Relaxed structures from a DFT study of C on Si's site next to S on C's site in SiC (P63mc)

They can include metastable forms and reference structures, such as a clean host or a free molecule. Learned potentials proposed many of the starting structures, and made any amorphous part.

A periodic cell (C200SSi199, charge +1, net moment 1 μB), relaxed in r2SCAN:
400
Lattice="15.3893 0 0 -7.6947 13.3275 0 0 0 20.1545" pbc="T T T"
Si 9.232 0 0
Si 12.312 0 0
Si -1.539 2.665 0
Si 1.538 2.666 -0.002
Si 4.617 2.666 -0.002
Si 7.693 2.665 0
Si 10.772 2.665 0.001
Si -3.078 5.33 -0.001
Si 0 5.331 0.001
Si 3.077 5.331 0.002
Si 6.155 5.331 0.001
Si 9.233 5.33 -0.001
Si 1.538 7.998 0.001
Si 4.616 7.998 0.001
Si 3.077 10.663 0.001
C -0.001 0 1.887
C 3.077 -0.001 1.886
C 6.155 0 1.887
C 9.232 -0.001 1.893
C 12.312 -0.001 1.893
C -1.538 2.663 1.892
C 1.538 2.664 1.889
C 4.617 2.664 1.889
C 7.693 2.663 1.891
C 10.772 2.663 1.891
C 0 5.328 1.891
C 3.077 5.329 1.893
C 6.154 5.328 1.891
C 9.233 5.328 1.89
C 12.311 5.328 1.89
C -1.539 7.993 1.885
C 1.539 7.996 1.89
C 4.616 7.996 1.89
C 7.694 7.993 1.885
C 10.772 7.992 1.883
C -3.077 10.659 1.883
C 0.001 10.663 1.888
C 3.077 10.663 1.891
C 6.154 10.663 1.888
C 9.232 10.659 1.883
Si 0.001 1.775 2.521
Si 3.077 1.779 2.513
Si 6.154 1.775 2.521
Si 9.232 1.776 2.521
Si 12.311 1.776 2.521
Si -1.539 4.44 2.52
Si 1.539 4.439 2.522
Si 4.616 4.439 2.522
Si 7.693 4.44 2.52
Si 10.772 4.44 2.519
Si -3.078 7.104 2.515
Si 0.001 7.105 2.517
Si 3.077 7.107 2.519
Si 6.154 7.105 2.517
Si 9.233 7.104 2.515
Si -4.617 9.768 2.505
Si -1.535 9.768 2.507
Si 1.539 9.773 2.518
Si 4.616 9.773 2.518
Si 7.689 9.768 2.507
Si -6.159 12.438 2.508
Si -3.076 12.438 2.508
Si -0.003 12.44 2.522
Si 3.077 12.439 2.522
Si 6.157 12.44 2.522
C 0.003 1.773 4.423
C 3.077 1.779 4.41
C 6.151 1.773 4.423
C 9.231 1.775 4.419
C 12.312 1.775 4.419
C -1.538 4.438 4.417
C 1.54 4.435 4.421
C 4.615 4.435 4.421
C 7.692 4.438 4.417
C 10.772 4.438 4.416
C -3.077 7.102 4.414
C 0.003 7.102 4.414
C 3.077 7.105 4.416
C 6.152 7.102 4.414
C 9.232 7.102 4.414
C -4.617 9.765 4.404
C -1.529 9.762 4.402
C 1.539 9.772 4.416
C 4.615 9.772 4.416
C 7.684 9.762 4.402
C -6.157 12.433 4.408
C -3.077 12.433 4.407
C -0.007 12.439 4.426
C 3.077 12.439 4.421
C 6.162 12.439 4.426
Si 3.077 0.007 5.002
Si 9.231 0 5.043
Si 12.313 0 5.043
Si -1.538 2.662 5.041
Si 1.54 2.659 5.049
Si 4.614 2.659 5.049
Si 7.692 2.662 5.041
Si 10.772 2.662 5.039
Si 0.002 5.325 5.039
Si 3.077 5.328 5.04
Si 6.152 5.325 5.039
Si 9.232 5.324 5.037
Si 12.312 5.324 5.037
Si -1.535 7.986 5.031
Si 1.54 7.994 5.036
Si 4.615 7.994 5.036
Si 7.689 7.986 5.031
Si 10.772 7.987 5.03
Si -3.063 10.646 4.996
Si 9.218 10.646 4.996
Si 0.002 10.659 5.035
Si 3.077 10.661 5.038
Si 6.153 10.659 5.035
Si 0.009 0.001 5.05
Si 6.146 0.001 5.05
C 9.226 0 6.935
C 12.318 0 6.935
C -1.533 2.66 6.932
C 1.549 2.651 6.948
C 4.606 2.651 6.948
C 7.688 2.66 6.932
C 10.772 2.661 6.929
C 0.006 5.322 6.929
C 3.077 5.332 6.929
C 6.149 5.322 6.929
C 9.231 5.322 6.928
C 12.313 5.322 6.928
C -1.533 7.985 6.923
C 1.54 7.995 6.927
C 4.615 7.995 6.927
C 7.688 7.985 6.923
C 10.772 7.985 6.928
C -3.059 10.637 6.893
C 9.214 10.637 6.893
C -0.002 10.657 6.928
C 3.077 10.661 6.929
C 6.156 10.657 6.928
C -4.617 13.316 6.894
C 0.024 0.001 6.961
C 6.13 0.001 6.961
Si -4.617 11.521 7.322
Si -3.071 8.859 7.544
Si 9.226 8.859 7.544
Si 1.584 0.878 7.605
Si 4.57 0.878 7.605
Si 7.681 0.887 7.566
Si 10.772 0.886 7.561
Si 13.863 0.887 7.566
Si 0.006 3.546 7.565
Si 6.148 3.546 7.565
Si 9.23 3.545 7.559
Si 12.314 3.545 7.559
Si 3.077 3.563 7.571
Si -1.534 6.205 7.556
Si 1.54 6.218 7.56
Si 4.615 6.218 7.56
Si 7.688 6.205 7.556
Si 10.772 6.203 7.557
Si 0.003 8.879 7.556
Si 3.077 8.884 7.558
Si 6.152 8.879 7.556
Si -1.535 11.544 7.554
Si 1.539 11.549 7.557
Si 4.616 11.549 7.557
Si 7.689 11.544 7.554
C -3.057 8.826 9.447
C 9.211 8.826 9.447
C 7.644 0.882 9.459
C 10.772 0.883 9.457
C 13.9 0.882 9.459
C 0.009 3.547 9.459
C 6.146 3.547 9.459
C 9.228 3.54 9.455
C 12.316 3.54 9.455
C 3.077 3.586 9.464
C -1.531 6.194 9.453
C 1.538 6.225 9.457
C 4.617 6.225 9.457
C 7.685 6.194 9.453
C 10.772 6.2 9.453
C 0.002 8.88 9.455
C 3.077 8.888 9.455
C 6.153 8.88 9.455
C -1.525 11.538 9.456
C 7.68 11.538 9.456
S -4.617 11.578 9.465
C 1.542 11.552 9.453
C 4.613 11.552 9.453
C 1.716 0.885 9.561
C 4.439 0.885 9.561
Si 0.068 0.001 10.1
Si 6.086 0.001 10.1
Si 9.216 0.001 10.08
Si 12.328 0.001 10.08
Si -1.527 2.662 10.082
Si 1.559 2.696 10.105
Si 4.595 2.696 10.105
Si 7.682 2.662 10.082
Si 10.772 2.659 10.08
Si 0.009 5.322 10.082
Si 6.145 5.322 10.082
Si 9.229 5.314 10.079
Si 12.315 5.314 10.079
Si 3.077 5.35 10.085
Si -1.512 7.953 10.081
Si 1.543 7.997 10.081
Si 4.612 7.997 10.081
Si 7.667 7.953 10.081
Si 10.772 7.964 10.082
Si -2.896 10.519 10.143
Si 9.051 10.519 10.143
Si 0.026 10.656 10.082
Si 3.077 10.664 10.08
Si 6.128 10.656 10.082
C 3.077 0.556 10.281
C 3.077 0.1 11.795
C 0 0.008 11.969
C 6.155 0.008 11.969
C 9.229 0.003 11.966
C 12.315 0.003 11.966
C -1.538 2.668 11.969
C 1.534 2.696 11.983
C 4.621 2.696 11.983
C 7.693 2.668 11.969
C 10.772 2.665 11.968
C -3.078 5.328 11.967
C -0.001 5.338 11.971
C 3.077 5.345 11.975
C 6.155 5.338 11.971
C 9.232 5.328 11.967
C -1.536 7.994 11.969
C 1.539 8.003 11.97
C 4.616 8.003 11.97
C 7.691 7.994 11.969
C 10.772 7.99 11.964
C -3.068 10.653 11.977
C 0.002 10.664 11.969
C 3.077 10.667 11.967
C 6.152 10.664 11.969
C 9.223 10.653 11.977
Si -6.139 12.474 12.538
Si -3.096 12.474 12.538
Si 0.002 1.792 12.602
Si 3.077 1.823 12.596
Si 6.153 1.792 12.602
Si 9.232 1.78 12.6
Si 12.312 1.78 12.6
Si -1.537 4.445 12.601
Si 7.692 4.445 12.601
Si 10.772 4.441 12.6
Si 1.537 4.462 12.611
Si 4.617 4.462 12.611
Si -3.075 7.102 12.601
Si 0.004 7.11 12.604
Si 3.077 7.117 12.605
Si 6.151 7.11 12.604
Si 9.229 7.102 12.601
Si -4.617 9.759 12.597
Si -1.52 9.766 12.619
Si 1.543 9.777 12.604
Si 4.612 9.777 12.604
Si 7.675 9.766 12.619
Si -0.001 12.442 12.599
Si 3.077 12.444 12.597
Si 6.156 12.442 12.599
C -6.137 12.453 14.448
C -3.097 12.453 14.448
C 0.001 1.784 14.492
C 3.077 1.789 14.49
C 6.154 1.784 14.492
C 9.232 1.78 14.493
C 12.312 1.78 14.493
C -1.538 4.446 14.495
C 7.693 4.446 14.495
C 10.772 4.444 14.494
C 1.539 4.454 14.502
C 4.616 4.454 14.502
C -3.078 7.11 14.493
C 0 7.113 14.497
C 3.077 7.116 14.498
C 6.155 7.113 14.497
C 9.232 7.11 14.493
C -4.617 9.773 14.483
C -1.538 9.777 14.5
C 1.539 9.779 14.496
C 4.616 9.779 14.496
C 7.692 9.777 14.5
C -0.004 12.443 14.491
C 3.077 12.443 14.492
C 6.159 12.443 14.491
Si 0.007 0.006 15.101
Si 3.077 0.014 15.105
Si 6.148 0.006 15.101
Si 9.232 0.004 15.117
Si 12.312 0.004 15.117
Si -1.54 2.669 15.118
Si 1.538 2.675 15.118
Si 4.616 2.675 15.118
Si 7.694 2.669 15.118
Si 10.772 2.667 15.118
Si -3.078 5.332 15.119
Si -0.001 5.337 15.123
Si 3.077 5.34 15.125
Si 6.156 5.337 15.123
Si 9.233 5.332 15.119
Si -4.617 7.996 15.116
Si -1.539 7.997 15.122
Si 1.539 8.002 15.122
Si 4.616 8.002 15.122
Si 7.694 7.997 15.122
Si -6.152 10.673 15.1
Si -3.083 10.673 15.1
Si 0.002 10.668 15.121
Si 3.077 10.667 15.119
Si 6.153 10.668 15.121
C 0.005 0.001 16.993
C 3.077 0.005 16.995
C 6.15 0.001 16.993
C 9.232 0.002 17.004
C 12.311 0.002 17.004
C -1.539 2.668 17.005
C 1.539 2.67 17.006
C 4.616 2.67 17.006
C 7.693 2.668 17.005
C 10.772 2.667 17.006
C -3.078 5.333 17.006
C -0.001 5.335 17.009
C 3.077 5.336 17.011
C 6.156 5.335 17.009
C 9.233 5.333 17.006
C -4.617 8 17.002
C -1.54 7.999 17.007
C 1.538 8 17.009
C 4.616 8 17.009
C 7.694 7.999 17.007
C -6.155 10.67 16.991
C -3.08 10.67 16.991
C 0 10.665 17.006
C 3.077 10.665 17.007
C 6.155 10.665 17.006
Si 1.539 0.892 17.631
Si 4.615 0.892 17.631
Si 7.692 0.89 17.631
Si 10.772 0.89 17.637
Si 13.852 0.89 17.631
Si -0.001 3.557 17.637
Si 3.077 3.558 17.638
Si 6.155 3.557 17.637
Si 9.233 3.555 17.637
Si 12.311 3.555 17.637
Si -1.54 6.221 17.638
Si 1.538 6.223 17.64
Si 4.617 6.223 17.64
Si 7.695 6.221 17.638
Si 10.772 6.221 17.635
Si -3.079 8.89 17.629
Si 0 8.888 17.638
Si 3.077 8.888 17.639
Si 6.155 8.888 17.638
Si 9.233 8.89 17.629
Si -4.617 11.556 17.627
Si -1.541 11.554 17.63
Si 1.539 11.554 17.637
Si 4.616 11.554 17.637
Si 7.695 11.554 17.63
C 1.539 0.889 19.527
C 4.616 0.889 19.527
C 7.693 0.888 19.528
C 10.772 0.888 19.533
C 13.851 0.888 19.528
C -0.001 3.554 19.532
C 3.077 3.555 19.533
C 6.155 3.554 19.532
C 9.233 3.553 19.533
C 12.311 3.553 19.533
C -1.54 6.219 19.532
C 1.538 6.221 19.535
C 4.616 6.221 19.535
C 7.694 6.219 19.532
C 10.772 6.219 19.53
C -3.079 8.887 19.525
C -0.001 8.886 19.532
C 3.077 8.887 19.533
C 6.155 8.887 19.532
C 9.233 8.887 19.525
C -4.617 11.552 19.524
C -1.54 11.552 19.526
C 1.539 11.552 19.532
C 4.616 11.552 19.532
C 7.695 11.552 19.526
Si 3.077 0.001 20.148
Si -4.617 7.996 20.147
Si -6.156 10.663 20.147
Si -3.078 10.663 20.147
Si 0 0.001 20.15
Si 6.155 0.001 20.15
Si -1.54 7.996 20.15
Si 7.694 7.996 20.15
Si 0 10.664 20.152
Si 6.155 10.664 20.152

A periodic cell (C200SSi199), relaxed in r2SCAN:
400
Lattice="15.3893 0 0 -7.6947 13.3275 0 0 0 20.1545" pbc="T T T"
Si 9.232 0.001 0
Si 12.312 0.001 0
Si -1.538 2.665 0
Si 1.538 2.666 -0.002
Si 4.617 2.666 -0.002
Si 7.693 2.665 0
Si 10.772 2.665 0.001
Si -3.078 5.33 0
Si 0 5.33 0.001
Si 3.077 5.331 0.002
Si 6.155 5.33 0.001
Si 9.233 5.33 0
Si 1.538 7.997 0
Si 4.616 7.997 0
Si 3.077 10.663 0
C -0.001 0 1.887
C 3.077 -0.001 1.886
C 6.155 0 1.887
C 9.232 -0.001 1.892
C 12.312 -0.001 1.892
C -1.538 2.663 1.891
C 1.538 2.664 1.889
C 4.617 2.664 1.889
C 7.693 2.663 1.891
C 10.772 2.663 1.891
C 0 5.328 1.891
C 3.077 5.329 1.893
C 6.154 5.328 1.891
C 9.233 5.328 1.89
C 12.311 5.328 1.89
C -1.539 7.993 1.886
C 1.538 7.996 1.89
C 4.616 7.996 1.89
C 7.694 7.993 1.886
C 10.772 7.993 1.884
C -3.077 10.66 1.884
C 0 10.663 1.888
C 3.077 10.663 1.89
C 6.154 10.663 1.888
C 9.232 10.66 1.884
Si 0.001 1.775 2.523
Si 3.077 1.779 2.515
Si 6.153 1.775 2.523
Si 9.232 1.776 2.523
Si 12.312 1.776 2.523
Si -1.538 4.439 2.521
Si 1.539 4.439 2.523
Si 4.616 4.439 2.523
Si 7.693 4.439 2.521
Si 10.772 4.44 2.521
Si -3.078 7.104 2.516
Si 0.001 7.104 2.518
Si 3.077 7.107 2.52
Si 6.154 7.104 2.518
Si 9.233 7.104 2.516
Si -4.617 9.769 2.507
Si -1.535 9.769 2.509
Si 1.539 9.773 2.519
Si 4.616 9.773 2.519
Si 7.69 9.769 2.509
Si -6.158 12.438 2.511
Si -3.077 12.438 2.511
Si -0.003 12.44 2.522
Si 3.077 12.439 2.522
Si 6.157 12.44 2.523
C 0.003 1.773 4.422
C 3.077 1.779 4.41
C 6.152 1.773 4.422
C 9.231 1.775 4.419
C 12.313 1.775 4.419
C -1.537 4.438 4.417
C 1.54 4.435 4.421
C 4.615 4.435 4.421
C 7.692 4.438 4.417
C 10.772 4.439 4.417
C -3.077 7.103 4.414
C 0.003 7.102 4.415
C 3.077 7.106 4.414
C 6.152 7.102 4.415
C 9.232 7.103 4.414
C -4.617 9.765 4.405
C -1.531 9.763 4.404
C 1.539 9.772 4.415
C 4.616 9.772 4.415
C 7.685 9.763 4.404
C -6.157 12.434 4.408
C -3.078 12.434 4.408
C -0.006 12.439 4.424
C 3.077 12.439 4.42
C 6.161 12.439 4.424
Si 3.077 0.008 5.011
Si 9.231 0 5.044
Si 12.313 0 5.044
Si -1.536 2.662 5.045
Si 7.691 2.662 5.045
Si 10.772 2.662 5.042
Si 0.003 5.324 5.042
Si 3.077 5.329 5.041
Si 6.152 5.324 5.042
Si 9.232 5.324 5.039
Si 12.312 5.324 5.039
Si -1.535 7.987 5.033
Si 1.54 7.994 5.038
Si 4.615 7.994 5.038
Si 7.689 7.987 5.033
Si 10.772 7.987 5.032
Si -3.065 10.649 5.003
Si 9.22 10.649 5.003
Si 0.002 10.659 5.037
Si 3.077 10.661 5.039
Si 6.153 10.659 5.037
Si 0.008 0.001 5.052
Si 6.147 0.001 5.052
Si 1.541 2.659 5.054
Si 4.614 2.659 5.054
C 9.227 -0.001 6.935
C 12.317 -0.001 6.935
C 1.549 2.65 6.947
C 4.606 2.65 6.947
C -1.532 2.661 6.933
C 7.687 2.661 6.933
C 10.772 2.661 6.93
C 0.006 5.322 6.93
C 3.077 5.333 6.924
C 6.149 5.322 6.93
C 9.231 5.322 6.929
C 12.313 5.322 6.929
C -1.534 7.985 6.924
C 1.54 7.995 6.927
C 4.615 7.995 6.927
C 7.689 7.985 6.924
C 10.772 7.985 6.928
C -3.061 10.639 6.898
C 9.216 10.639 6.898
C -0.002 10.657 6.928
C 3.077 10.661 6.928
C 6.156 10.657 6.928
C -4.617 13.318 6.897
C 0.021 0 6.955
C 6.133 0 6.955
Si -4.617 11.528 7.346
Si -3.072 8.861 7.547
Si 9.227 8.861 7.547
Si 1.58 0.876 7.619
Si 4.574 0.876 7.619
Si 7.68 0.887 7.568
Si 10.772 0.886 7.563
Si 13.864 0.887 7.568
Si 0.011 3.544 7.578
Si 6.143 3.544 7.578
Si 9.228 3.544 7.562
Si 12.316 3.544 7.562
Si 3.077 3.563 7.574
Si -1.532 6.204 7.559
Si 1.541 6.217 7.562
Si 4.614 6.217 7.562
Si 7.687 6.204 7.559
Si 10.772 6.202 7.559
Si 0.003 8.879 7.558
Si 3.077 8.884 7.56
Si 6.152 8.879 7.558
Si -1.535 11.546 7.558
Si 1.538 11.55 7.559
Si 4.616 11.55 7.559
Si 7.69 11.546 7.558
C -3.06 8.829 9.448
C 9.215 8.829 9.448
C 1.689 0.882 9.547
C 4.466 0.882 9.547
C 7.646 0.881 9.459
C 10.772 0.882 9.457
C 13.898 0.881 9.459
C 0.02 3.548 9.467
C 6.135 3.548 9.467
C 9.227 3.539 9.457
C 12.317 3.539 9.457
C 3.077 3.597 9.453
C -1.531 6.197 9.454
C 1.538 6.227 9.457
C 4.617 6.227 9.457
C 7.685 6.197 9.454
C 10.772 6.199 9.453
C 0.003 8.879 9.455
C 3.077 8.889 9.456
C 6.152 8.879 9.455
C -1.524 11.534 9.457
C 7.679 11.534 9.457
S -4.617 11.624 9.49
C 1.541 11.552 9.454
C 4.613 11.551 9.454
Si 0.078 0.004 10.093
Si 6.077 0.004 10.093
Si 9.214 0.002 10.079
Si 12.33 0.002 10.079
Si -1.515 2.664 10.081
Si 1.601 2.658 10.121
Si 4.553 2.658 10.121
Si 7.67 2.664 10.081
Si 10.772 2.659 10.08
Si 0.012 5.315 10.081
Si 3.077 5.345 10.082
Si 6.143 5.315 10.081
Si 9.227 5.313 10.079
Si 12.317 5.313 10.079
Si -1.514 7.955 10.081
Si 1.542 7.995 10.081
Si 4.612 7.995 10.081
Si 7.668 7.955 10.081
Si 10.772 7.965 10.082
Si -2.906 10.527 10.142
Si 9.06 10.527 10.142
Si 0.023 10.655 10.083
Si 3.077 10.665 10.08
Si 6.132 10.655 10.083
C 3.077 0.784 10.367
C 3.077 0.08 11.82
C 0.005 0.006 11.967
C 6.15 0.006 11.967
C 9.228 0.001 11.966
C 12.316 0.001 11.966
C -1.54 2.666 11.969
C 1.519 2.702 11.994
C 4.635 2.702 11.994
C 7.694 2.666 11.969
C 10.772 2.663 11.968
C -3.077 5.327 11.967
C -0.001 5.339 11.972
C 3.077 5.344 11.974
C 6.155 5.339 11.972
C 9.232 5.327 11.967
C -1.535 7.993 11.97
C 1.539 8.002 11.971
C 4.615 8.002 11.971
C 7.69 7.993 11.97
C 10.772 7.988 11.964
C -3.065 10.648 11.977
C 9.219 10.648 11.977
C 0.003 10.663 11.969
C 3.077 10.666 11.968
C 6.151 10.663 11.969
Si 3.077 1.809 12.533
Si -6.125 12.472 12.536
Si -3.109 12.472 12.536
Si 0.005 1.793 12.601
Si 6.149 1.793 12.601
Si 9.23 1.779 12.596
Si 12.314 1.779 12.596
Si -1.534 4.442 12.599
Si 7.689 4.442 12.599
Si 10.772 4.439 12.598
Si 1.535 4.457 12.61
Si 4.619 4.457 12.61
Si -3.074 7.101 12.599
Si 0.004 7.108 12.602
Si 3.077 7.114 12.603
Si 6.151 7.108 12.602
Si 9.229 7.101 12.599
Si -4.617 9.762 12.594
Si -1.522 9.765 12.616
Si 1.542 9.776 12.602
Si 4.613 9.776 12.602
Si 7.676 9.765 12.616
Si -0.007 12.443 12.595
Si 3.077 12.444 12.595
Si 6.162 12.443 12.595
C 0 1.783 14.494
C 3.077 1.795 14.476
C 6.155 1.783 14.494
C 9.232 1.78 14.493
C 12.312 1.78 14.493
C -1.538 4.446 14.495
C 7.693 4.446 14.495
C 10.772 4.444 14.494
C 1.539 4.457 14.503
C 4.616 4.457 14.503
C -3.078 7.109 14.493
C -0.001 7.114 14.497
C 3.077 7.117 14.499
C 6.155 7.114 14.497
C 9.232 7.109 14.493
C -4.617 9.773 14.483
C -1.538 9.777 14.499
C 1.539 9.778 14.496
C 4.616 9.778 14.496
C 7.693 9.777 14.499
C -0.004 12.442 14.49
C 3.077 12.443 14.491
C 6.159 12.442 14.49
C -6.139 12.452 14.452
C -3.096 12.452 14.452
Si 0.009 0.005 15.099
Si 3.077 0.025 15.095
Si 6.145 0.005 15.099
Si 9.231 0.003 15.114
Si 12.313 0.003 15.114
Si -1.537 2.668 15.116
Si 1.546 2.672 15.109
Si 4.608 2.672 15.109
Si 7.692 2.668 15.116
Si 10.772 2.666 15.116
Si -3.077 5.331 15.116
Si 0.001 5.336 15.121
Si 3.077 5.339 15.123
Si 6.154 5.336 15.121
Si 9.232 5.331 15.116
Si -4.617 7.997 15.113
Si -1.539 7.998 15.12
Si 1.539 8.001 15.12
Si 4.616 8.001 15.12
Si 7.694 7.998 15.12
Si -6.151 10.676 15.098
Si -3.083 10.676 15.098
Si 0.001 10.668 15.118
Si 3.077 10.667 15.117
Si 6.154 10.668 15.118
C 0.004 0.001 16.994
C 3.077 0.006 16.993
C 6.15 0.001 16.994
C 9.232 0.002 17.004
C 12.312 0.002 17.004
C -1.539 2.668 17.006
C 1.538 2.671 17.004
C 4.617 2.671 17.004
C 7.694 2.668 17.006
C 10.772 2.667 17.006
C -3.079 5.332 17.006
C -0.002 5.335 17.01
C 3.077 5.336 17.012
C 6.156 5.335 17.01
C 9.233 5.332 17.006
C -4.617 7.999 17.002
C -1.54 7.999 17.007
C 1.538 8 17.009
C 4.617 8 17.009
C 7.695 7.999 17.007
C -6.155 10.669 16.992
C -3.08 10.669 16.992
C -0.001 10.665 17.006
C 3.077 10.665 17.007
C 6.155 10.665 17.006
Si 1.54 0.893 17.628
Si 4.614 0.893 17.628
Si 7.691 0.889 17.63
Si 10.772 0.89 17.635
Si 13.853 0.889 17.63
Si 0.001 3.556 17.635
Si 3.077 3.557 17.635
Si 6.154 3.556 17.635
Si 9.233 3.554 17.636
Si 12.311 3.554 17.636
Si -1.54 6.221 17.637
Si 1.538 6.222 17.639
Si 4.617 6.222 17.639
Si 7.695 6.221 17.637
Si 10.772 6.221 17.634
Si -3.079 8.891 17.628
Si -0.001 8.888 17.636
Si 3.077 8.888 17.637
Si 6.155 8.888 17.636
Si 9.234 8.891 17.628
Si -4.617 11.559 17.624
Si -1.541 11.555 17.629
Si 1.538 11.554 17.636
Si 4.616 11.554 17.636
Si 7.696 11.555 17.629
C 1.538 0.889 19.527
C 4.616 0.889 19.527
C 7.693 0.888 19.528
C 10.772 0.888 19.532
C 13.851 0.888 19.528
C -0.001 3.555 19.532
C 3.077 3.555 19.533
C 6.156 3.555 19.532
C 9.233 3.553 19.533
C 12.311 3.553 19.533
C -1.54 6.219 19.532
C 1.538 6.221 19.535
C 4.617 6.221 19.535
C 7.695 6.219 19.532
C 10.772 6.219 19.53
C -3.079 8.887 19.526
C -0.001 8.886 19.532
C 3.077 8.887 19.533
C 6.156 8.886 19.532
C 9.233 8.887 19.526
C -4.617 11.552 19.524
C -1.54 11.552 19.527
C 1.539 11.552 19.531
C 4.616 11.552 19.531
C 7.695 11.552 19.527
Si 3.077 0.002 20.148
Si -4.617 7.997 20.148
Si -6.156 10.663 20.147
Si -3.079 10.663 20.147
Si 0 0.001 20.15
Si 6.154 0.001 20.15
Si -1.54 7.996 20.15
Si 7.695 7.996 20.15
Si -0.001 10.664 20.152
Si 6.155 10.664 20.152
